r²SCAN run on ZnTe (F-43m) with Ga on 1.56% of the Zn sites (2.8×10²⁰ cm⁻³), periodic array of neutral dopants, at the undoped r2SCAN+rVV10 lattice, no spin-orbit coupling (remark: not checked against measurements; its carriers are neither clearly free nor bound) finished: mean energy of the minority-spin Ga s level in the conduction band (above the valence band edge) = 1.95 eV, bottom of the minority-spin Ga s level in the conduction band (above the valence band edge) = 1.86 eV, top of the minority-spin Ga s level in the conduction band (above the valence band edge) = 2.01 eV, filling of the minority-spin Ga s level in the conduction band = 0.0 %, share on Ga of the minority-spin Ga s level in the conduction band = 30 %